First-principles data

4H-silicon carbide, complex formed by the C self-interstitial and the C self-interstitial, 4H, q = +1, Cs symmetry; PBEsol at r²SCAN's lattice; bond length C-C (the shortest at the defect): 1.337 Å